DFT results

Q: What does DFT-r2SCAN give for LaNiIn in P-62m, hexagonal?
A: The interband ε2 at 0.5 eV is 61, the interband ε2 at 0.75 eV is 32, the interband ε2 at 1 eV is 27, the interband ε2 at 1.25 eV is 30, the interband ε2 at 1.5 eV is 24 and the interband ε2 at 2 eV is 19.

Task: estimate the DFT-r2SCAN result for MgNi2PdN in P4/mmm, tetragonal.
Answer: interband ε2 at 3 eV 13 and interband ε2 at 5 eV 6.3

Task: estimate the DFT-r2SCAN result for Mg2Pd4Pt3 in C2/m, monoclinic.
Answer: interband ε2 at 3 eV 13 and interband ε2 at 5 eV 5.3

Task: estimate the DFT-r2SCAN result for Sc2Ir5AlB2 in P4/mbm, tetragonal.
Answer: interband ε2 at 0.5 eV 41, interband ε2 at 0.75 eV 19, interband ε2 at 1 eV 17, interband ε2 at 1.25 eV 22, interband ε2 at 1.5 eV 20 and interband ε2 at 2 eV 19

Q: What does DFT-r2SCAN give for CaSi in Pnma, orthorhombic?
A: The interband ε2 at 0.5 eV is 5.7, the interband ε2 at 0.75 eV is 10, the interband ε2 at 1 eV is 12, the interband ε2 at 1.25 eV is 10, the interband ε2 at 1.5 eV is 7.1 and the interband ε2 at 2 eV is 11.

Task: estimate the DFT-r2SCAN result for MnNi2Pd in P4/mmm, tetragonal.
Answer: interband ε2 at 3 eV 17 and interband ε2 at 5 eV 5.2

Q: What does r2SCAN+rVV10 give for LaAtBr in Cmcm, orthorhombic?
A: The interband ε2 at 3 eV is 0.76 and the interband ε2 at 5 eV is 5.3.

Q: What does DFT-r2SCAN give for Fe2Ni in Cmcm, orthorhombic?
A: The interband ε2 at 3 eV is 14 and the interband ε2 at 5 eV is 5.2.

Task: estimate the DFT-r2SCAN result for Mg2Ni2In3 in C2/m, monoclinic.
Answer: interband ε2 at 0.5 eV 49, interband ε2 at 0.75 eV 36, interband ε2 at 1 eV 30, interband ε2 at 1.25 eV 28, interband ε2 at 1.5 eV 25 and interband ε2 at 2 eV 21

Task: estimate the DFT-r2SCAN result for Ni2PdGe4 in R-3m.
Answer: interband ε2 at 0.5 eV 54, interband ε2 at 0.75 eV 35, interband ε2 at 1 eV 26, interband ε2 at 1.25 eV 24, interband ε2 at 1.5 eV 20 and interband ε2 at 2 eV 17

Task: estimate the DFT-r2SCAN result for Sc6Pd5Ag in Immm.
Answer: interband ε2 at 0.5 eV 14, interband ε2 at 0.75 eV 7.5, interband ε2 at 1 eV 13, interband ε2 at 1.25 eV 10, interband ε2 at 1.5 eV 6.9 and interband ε2 at 2 eV 5.0

Q: What does DFT-r2SCAN give for KCu4Se3 in P4/mmm, tetragonal?
A: The interband ε2 at 0.5 eV is 16, the interband ε2 at 0.75 eV is 3.6, the interband ε2 at 1 eV is 2.3, the interband ε2 at 1.25 eV is 1.7, the interband ε2 at 1.5 eV is 1.2 and the interband ε2 at 2 eV is 1.9.

Q: What does DFT-r2SCAN give for ErFe2Ge2 in I4/mmm, tetragonal?
A: The interband ε2 at 0.5 eV is 28, the interband ε2 at 0.75 eV is 27, the interband ε2 at 1 eV is 28, the interband ε2 at 1.25 eV is 25, the interband ε2 at 1.5 eV is 24 and the interband ε2 at 2 eV is 15.

Task: estimate the DFT-r2SCAN result for Nb3Au2 in I4/mmm, tetragonal.
Answer: interband ε2 at 3 eV 16 and interband ε2 at 5 eV 8.5

Q: What does DFT-r2SCAN give for SrPd9Ge3 in C2/m, monoclinic?
A: The interband ε2 at 0.5 eV is 79, the interband ε2 at 0.75 eV is 49, the interband ε2 at 1 eV is 39, the interband ε2 at 1.25 eV is 34, the interband ε2 at 1.5 eV is 26 and the interband ε2 at 2 eV is 19.

Q: What does DFT-r2SCAN give for CuAl in C2/m, monoclinic?
A: The interband ε2 at 0.5 eV is 43, the interband ε2 at 0.75 eV is 41, the interband ε2 at 1 eV is 34, the interband ε2 at 1.25 eV is 33, the interband ε2 at 1.5 eV is 37 and the interband ε2 at 2 eV is 38.